Computed values

When a surface Ru atom (bonded to 9 Ru, and to Cl of the adsorbate; 1.2 Å below the adsorbate-free surface's top heavy atom; one of 2 alike) beside reacted SiMe3Cl (split into C3H9Si (on O) and Cl (on Ru)) on Ru(0001), with a quarter layer of O in hcp hollows (2×2) (coverage 0.99 per nm²) is calculated with r2SCAN ΔSCF on r2SCAN+rVV10 geometries (remark: its lab check passed, but had no case like this; other products may be lower), the EB(Ru 3d5/2) (EF = 0, calibrated to one experimental line) is 279.63 eV, the Ru 3d5/2 BE shift from the substrate signal is -0.36 eV, the Ru 3d5/2 XPS shift due to initial-state effects, measured from the substrate's own peak is -0.31 eV and the final-state contribution to the Ru 3d5/2 core-level shift relative to the substrate peak is -0.05 eV.